DFT results

LaFeSi [P4/nmm] / GGA-PBEsol / density of states N(E) averaged over approximately E$_{F}$ ± 0.4 eV 0.915 states/eV per atom
orthorhombic AuYSi [Pnma] / BEEF-vdW / density of states N(E) averaged over approximately E$_{F}$ ± 0.4 eV 0.395 states/eV per atom
Zr3Ti3GaSb2 [P-62m], Hf substituting for Ti, 16.7% Hf / MS-PBEl / density of states N(E) averaged over approximately E$_{F}$ ± 0.4 eV 0.556 states/eV per atom
VTa2NbC4 [I-4m2], neutral C vacancy (next to 1 Nb, 3 Ta and 2 V), 32-atom cell / HSE / density of states N(E) averaged over approximately E$_{F}$ ± 0.4 eV 0.334 states/eV per atom
trigonal TiZr$_{2}$CN$_{2}$ [P3m1], $\mathrm{Hf_{Zr}}$ defect (next to 3 C and 3 N), 1 in 8 / r²SCAN / density of states N(E) averaged over approximately E$_{F}$ ± 0.4 eV 0.318 states/eV per atom
tetragonal Fe$_{5}$Ti$_{4}$Zr [P4/mmm] / GGA-PBEsol / density of states N(E) averaged over approximately E$_{F}$ ± 0.4 eV 0.571 states/eV per atom
Fe10Ga5Sn [Immm] / GGA-PBEsol / density of states N(E) averaged over approximately E$_{F}$ ± 0.4 eV 0.926 states/eV per atom / near-E$_{F}$ spin polarization -54.57 % / largest local magnetic moment (spin contribution) 2.144 Bohr magnetons
tetragonal GaAu$_{3}$Mg$_{4}$ [P4/mmm] / HSE / density of states N(E) averaged over approximately E$_{F}$ ± 0.4 eV 0.270 states/eV per atom